Calculated properties

* AlBa₂P₂ [Cmc2₁]: r2SCAN meta-GGA crystallographic density D_x 3.940 g/cm3, mean nearest-neighbor separation 2.714 angstrom, unit-cell edge length a 4.202 angstrom, b lattice parameter 15.82 angstrom, unit-cell edge length c 9.222 angstrom, mean bond length between the Al site and its 3 nearest neighbours 2.390 angstrom
* yttrium disilicate [Fd3̄m], under uniaxial strain of +0.5% in the [110] direction: r2SCAN meta-GGA strain energy 0.238 meV per atom, longitudinal stress in uniaxial tension (+) or compression (−) 1.753 GPa
* InAlP2 [P3m1]: DFT (PBEsol) formation enthalpy -0.36 eV atom⁻¹
* Ba₇O₂Y₃ [Cmmm]: MACE-MPA-0 (machine-learned potential) cell volume per atom 38.4 Å^3/atom